AlGaLi2O4 (#12), +2% biaxial strain in the (001) plane, other dimensions held
functional: PBE+D3
remark: doubtful
hole mass (harmonic mean over directions): 1.205 m_e

chromium(II) fluoride (CrF2) (#14)
functional: PBE
remark: doubtful
hole mass (harmonic mean over directions): 8.532 m_e

CdPbBr4, 2D form
functional: PBEsol
hole mass (harmonic mean over directions): 1.104 m_e

Zn2CdSeTe2 (#8), -2.4% biaxial strain in the (010) plane
functional: PBEsol
hole mass (harmonic mean over directions): 0.185 m_e
energy relative to the unstrained cell: 9.256 meV/atom
mean in-plane stress, positive in tension: -2.224 GPa

ordered Mg0.25Zn0.75O (#8), +1% uniaxial strain along [001], other dimensions held
functional: PBE
hole mass (harmonic mean over directions): 0.643 m_e
energy relative to the unstrained cell: 0.733 meV/atom
uniaxial stress, positive in tension: 1.801 GPa

BiCuSCl2 (#63)
functional: LDA
remark: doubtful
hole mass (harmonic mean over directions): 1.005 m_e

GaB2As3 (#44), +1% biaxial strain in the (001) plane, other dimensions held
functional: PBE
hole mass (harmonic mean over directions): 0.195 m_e
energy relative to the unstrained cell: 2.472 meV/atom
mean in-plane stress, positive in tension: 2.315 GPa

Pb2TiSnO6 (Fm-3m)
functional: r2SCAN
hole mass (harmonic mean over directions): 0.844 m_e